Task: estimate the PET-OMAD-S (machine-learned potential) result for Ga<sub>3</sub>PBiSb in P3m1, trigonal.
Answer: bulk modulus 51 GPa

Q: What does PET-MAD-S 1.6 (machine-learned potential) give for TaMoN in P4/nmm, tetragonal (-1.6% uniaxial strain along [100])?
A: The elastic strain energy is 3.540 meV/atom and the σ (uniaxial, tension positive) is -5.689 GPa.

Q: What does DFT (PBE) give for Ba<sub>2</sub>ZnBi<sub>2</sub> in Ibam, orthorhombic?
A: The d<sub>max</sub> from Zn to its first coordination shell is 2.893 Å.

Task: estimate the DFT (PBE) result for ordered Ga<sub>0.875</sub>Al<sub>0.125</sub>N in Cm, monoclinic (-1% uniaxial strain along [010]).
Answer: volume per atom 11.6 A^3/atom

Task: estimate the DFT-LDA result for NbAl<sub>2</sub> in I4/mmm, tetragonal (at 9 GPa).
Answer: electronic density of states near the Fermi level (within about 0.2 eV) 0.677 states/eV per atom and average Fermi velocity 4.664 10⁵ m/s

Task: estimate the rev-vdW-DF2 result for Sc<sub>2</sub>YAl<sub>2</sub>N<sub>5</sub> in C2/m, monoclinic.
Answer: enthalpy of formation -1.70 eV atom⁻¹

Q: What does DFT (PBE) give for ZrRu<sub>3</sub>C in Pm-3m, cubic?
A: The bulk modulus is 261 GPa.

Q: What does DFT (PBEsol) give for octalithium plumbate (Li<sub>8</sub>PbO<sub>6</sub>) in R-3, rhombohedral (-2% biaxial strain in the (11-20) plane) (remark: doubtful)?
A: The hole eff. mass (directional harmonic avg.) is 1.415 m_0.